[r2SCAN+rVV10] BiInO3 in R3c, (11-20) surface: specific surface energy = 1.2 J/m2
[r2SCAN+rVV10] terbium iron chromium oxide (Tb4FeCr3O12) in P-1, (1 1 -2)-oriented surface: specific surface energy = 1.9 J/m2
[GGA-PBEsol] niobium mononitride (01-18) surface in R-3m: specific surface energy = 2.0 J/m2
[r2SCAN+rVV10] Na7SBr2 in P4/mmm, (102) surface: specific surface energy = 0.1 J/m2
[r²SCAN] Ir4ZnGa2Ge3 in P21212, (111) surface: specific surface energy = 1.6 J/m2
[r2SCAN+rVV10] ordered Na0.5Li0.5Ca2SbO (1 0 0) surface in I4/mmm: specific surface energy = 1.1 J/m2
[r²SCAN] LiAs3O8 in Cmmm, (100) surface: specific surface energy = 0.3 J/m2
[r2SCAN+U] magnesium vanadium oxide (Mg4VO5) in I4/mmm, (1 1 2)-oriented surface (remark: may be polar): specific surface energy = 1.4 J/m2